Compound, Case, Method, Remark, Result
Al2O3 on the In-terminated InAs(001) surface, In atom (bonded to 4 As at 2.63 to 2.64 Å; 6.7 Å into the InAs from the interface) in a stack, PBEsol ΔSCF on HSE06 geometries, atoms' shifts narrowly missed their lab check; one small model of the interface, "In 3d binding energy shift relative to the average inside the InAs layer 0.01 eV; In 3d core-level shift in the initial-state approximation, referenced to the mean line inside the InAs 0.01 eV; electronic relaxation contribution to the In 3d BE shift from the average over interior indium atoms of the InAs 0.00 eV"
"methylated amorphous SiO2 (a model of SiOCH), with 2.8 Si-CH3 and 1.4 OH per nm²", "reaction O-H* + MoF6 → O-MoF5* + HF, 1.45 nm² cell", r2SCAN+rVV10, one patch of a glass that a learned potential made; the slab may have a lower form, "dTS(H–F) of the bond formed in the reaction 1.08 Å; dTS(Mo–O) of the bond formed in the reaction 2.04 Å; dTS(O–H) of the bond cleaved in the reaction 1.26 Å; dTS(Mo–F) of the bond cleaved in the reaction 2.20 Å; lower bound on the imaginary frequency of the transition state 354 cm⁻¹; ZPE correction to the transition-state energy, relative to the separated reactants -0.03 eV"
antipolar Pbca phase of Hf0.5Zr0.5O2 with Dy substituted on 6.25% of the cation sites and 1.56% of the O sites vacant for charge compensation, "cell and ions relaxed to zero stress, single Hf15Zr15Dy2O63 SQS cell", HSE06 on r2SCAN+rVV10 geometries, not checked against measurements; 4f levels left out, theoretical electronic band gap (counting any defect levels) 5.0 eV
amorphous In-Zn-O with In:Zn = 1:1, "In atom (bonded to 6 O; 2.69 Å from the defect) at interstitial H (charge -1; as H on metal; nearest metals In at 1.7 Å, In at 1.9 Å, In at 2.7 Å, In at 2.8 Å and In at 3.4 Å)", HSE06 on r2SCAN geometries, "such values missed their lab check, which had only other elements; a learned potential made the glass; usually not the lowest form at this charge", ¹¹⁵In quadrupolar coupling constant C_Q -156 MHz
a shorted capacitor of wurtzite AlN (0001) between Pt(110) electrodes, "8 cation planes thick, fcc Pt strained to fit the film, abrupt single-domain model", r2SCAN+rVV10, not checked against measurements; an electrode reconstructed, out-of-plane electric field in the film (negative when opposite to the polarization) -0.9 MV/cm
gaseous RhH3⁺, "doublet, rearranged, cation of: rhodium trihydride", ωB97X-D3(BJ), -, energy of zero-point vibrations 0.571 eV
"Ge(100)-(2×1), with one H on each dimer atom", "reaction Ge-H* + SiH3Cl → Ge-SiH2Cl* + H2, 1.28 nm² cell, gas at 10 Pa", transition-state theory on ωB97M-V//r2SCAN+rVV10, r2SCAN+rVV10 missed its lab check on sticking probabilities; with estimated vibrations, "log₁₀ of the net reaction rate per surface site (s⁻¹) at 150 °C, side reactions ignored -22.4; log₁₀ of the net reaction rate per surface site (s⁻¹) at 250 °C, side reactions ignored -17.9; log₁₀ of the net reaction rate per surface site (s⁻¹) at 350 °C, side reactions ignored -14.9; log₁₀ of the net reaction rate per surface site (s⁻¹) at 450 °C, side reactions ignored -12.6"
(110) face of bare molybdenum, "ordered monolayer of the phosphonic acid C18H39O3P (R-PO(OH)2 → RPO3* + H2, R = octadecyl), Γ = 3.58 molecules nm⁻², 1/cell", BEEF-vdW on rev-vdW-DF2 geometries, not checked against measurements, reaction energy per molecule relative to the uncoated surface and gas-phase molecules (negative = favorable) -4.17 eV; Φ_bare 4.79 eV
aqueous-phase reaction of HO2⁻ with the silicon cluster model SiH(SiH3)2-SiH3 that breaks the Si–Si bond but not the O–O bond, "1 M etchant, 3 more waters treated explicitly, associative channel, distinct from the lowest-lying path found", PBE0-D3(BJ)/SMD//B3LYP-D4, this method missed its lab check, maximum Gibbs energy rise from the reactants or any minimum to a later transition state at 25 °C 90.6 kJ mol⁻¹
H-terminated Si(001)-(2×1) with one subsurface P atom directly below the reaction site, "reaction H* + H* → H2(g) (recombinative desorption) at neighbouring atoms of two dimers in one row (Si-H and Si-H), surface cell area 2.36 nm²", r2SCAN+rVV10, this method missed its lab check on barriers, "activation energy barrier (Ea) 1.71 eV; Ea,rev (from adsorbed products) 0.45 eV"
abstraction MoO2I2(g) + SiCl3(g) → MoO2I(g) + SiCl3I(g), -, PBE0-D3(BJ)//ωB97X-D3(BJ), "the same calculation in ωB97M-V missed its lab check on activation energies; part of the path wasn't followed, so the barrier may be higher", "transition-state enthalpy at 298 K (relative to the separated reactants, doublet path) -13.9 kJ/mol"
polar o-phase (Pca21) Hf0.5Zr0.5O2 (001) film with 3 layers of metal ions and vacuum on both sides, "polar axis c, Hf and Zr in alternate planes, 1×2 cell, with 1 × (O²⁻ added on the positive face and O²⁻ taken off on the negative face) per 53 Å² cell, faces named by its polarization as cut", PBEsol on r2SCAN+rVV10 geometries, "not checked against measurements; the film left that phase as it relaxed, and what it became depends on the search", "surface excess energy per unit area relative to the parent crystal, averaged over both sides 1.412 J/m^2; energy above the bulk monoclinic (P21/c) polymorph 832.4 meV per cation; total-energy difference from the pristine slab per charge pair introduced at the surfaces (negative = stabilizing) -5.058 eV; ΔE_vac (P+ surface minus P− surface) 0.38 eV"
a-Si3N4 with an areal density of 4.3 per nm² for NH2 and 4.3 per nm² for NH, "reaction N-H* + HfCp(NMe2)3 → N-Hf(C5H5)(NMe2)2* + HNMe2 (HfCp(NMe2)3 = (cyclopentadienyl)tris(dimethylamido)hafnium) at a full inhibitor layer of 1,2,4-triazole (bound by triazole + NH2* → C2H2N3* + NH3; 3.4 per nm²), 1.16 nm² supercell, gas pressure 10 Pa", transition-state theory on optB88-vdW//r2SCAN+rVV10, not checked against measurements; an unconfirmed saddle; its edge-sharing tetrahedra may be unusually reactive; one patch of a glass that a learned potential made; the slab has a lower form; with estimated vibrations, "activation energy of the reaction from the adsorbed state, from the local Arrhenius slope at 250 °C 0.64 eV; log10 k_fwd (k_fwd in s⁻¹, adsorbed reactant) at 250 °C 6.9; log10 of the reactive sticking probability at 250 °C -4.4"
amorphous In-Zn-O with In:Zn = 5:1, "In atom (bonded to 6 O; 2.73 Å from the defect) at interstitial H (charge +1; as a hydroxyl; nearest metals Zn at 2.6 Å, In at 2.7 Å, Zn at 2.8 Å, In at 2.9 Å and In at 3.2 Å)", LAK on r2SCAN geometries, "such values missed their lab check, which had only other elements; a learned potential made the glass", ¹¹⁵In quadrupolar coupling constant C_Q 173 MHz
MoOCl3* on Si-terminated Mo3Si(110), -, rev-vdW-DF2, this method missed its lab check on binding energies, "ΔG of adsorption at 200 °C and a pressure of 10 Pa, harmonic adsorbate model -1.65 eV; ΔG of adsorption at 300 °C and a pressure of 10 Pa, harmonic adsorbate model -1.33 eV; ΔG of adsorption at 400 °C and a pressure of 10 Pa, harmonic adsorbate model -1.01 eV"
CHCHCHCHC_ads → CHCHCHC_ads + CH_ads step on the Ru/Si-terminated surface of CsCl-type RuSi(110), -, harmonic transition-state theory on optB88-vdW//rev-vdW-DF2, the same calculation in rev-vdW-DF2 missed its lab check on barriers; the surface itself rearranges, log10 kf(200 °C) in s⁻¹ -1.8; log10 kf(300 °C) in s⁻¹ 0.7; log10 kf(400 °C) in s⁻¹ 2.5